First-principles data

r²SCAN predicts that an In atom (bonded to 5 O; 2.16 Å from the defect) at an O vacancy holding one H (charge -1; as H on metal; the missing O was bonded to 3 In; nearest metals In at 1.9 Å, In at 2.2 Å, In at 2.4 Å, In at 2.5 Å and Ga at 3.6 Å) in amorphous In-Ga-Zn oxide (In:Ga:Zn = 5:1:6) (remark: not checked against measurements; a learned potential made the glass; it may ionize in a larger cell; metals trap two of the electrons, and in HSE06 such forms are almost never as stable as charge +1; includes a lasting rearrangement of the glass; without the cell's charged background, about 0.2 eV higher per unit of positive charge; with the core hole its sign may differ) has an initial-state In 1s core-level binding energy shift relative to the In average in the defect-free film of 0.10 eV and an In 1s BE shift (initial state only, same atom, defective minus pristine) of 0.06 eV.

r²SCAN gives an In atom (bonded to 5 O; 2.74 Å from the defect) at interstitial H (charge +1; as a hydroxyl; nearest metals In at 2.5 Å, Ga at 2.6 Å, In at 2.7 Å, In at 2.7 Å and In at 2.8 Å) in amorphous In-Ga-Zn oxide (In:Ga:Zn = 3:1:1) (remark: not checked against measurements; a learned potential made the glass; without the cell's charged background, about 0.2 eV higher per unit of positive charge; with the core hole its sign may differ) an initial-state In 1s core-level binding energy shift relative to the In average in the defect-free film of 0.67 eV and an In 1s BE shift (initial state only, same atom, defective minus pristine) of 0.31 eV.

r²SCAN predicts that an In atom (bonded to 5 O and 1 H; to 6 O without the defect; 2.06 Å from the defect) at interstitial H (charge -1; as H on metal; nearest metals In at 1.8 Å, In at 2.1 Å, Ga at 3.3 Å, Zn at 3.4 Å and In at 3.6 Å) in amorphous multicomponent oxide with In, Ga and Zn cations in a mole ratio of 2:2:1 (remark: not checked against measurements; a learned potential made the glass; usually not the lowest form at this charge; without the cell's charged background, about 0.2 eV higher per unit of positive charge; with the core hole its sign may differ) has an initial-state In 1s core-level binding energy shift relative to the In average in the defect-free film of -0.08 eV and an In 1s BE shift (initial state only, same atom, defective minus pristine) of -0.09 eV.

r²SCAN gives an In atom (bonded to 6 O; 2.63 Å from the defect) at interstitial H (charge +1; as a hydroxyl; nearest metals In at 2.4 Å, In at 2.6 Å, Ga at 2.9 Å, Ga at 3.0 Å and Zn at 3.2 Å) in InGaZnO4 in a low-density amorphous state at 5.24 g/cm³ (remark: not checked against measurements; a learned potential made the glass; without the cell's charged background, about 0.2 eV higher per unit of positive charge; with the core hole its sign may differ) an initial-state In 1s core-level binding energy shift relative to the In average in the defect-free film of 0.22 eV and an In 1s BE shift (initial state only, same atom, defective minus pristine) of 0.19 eV.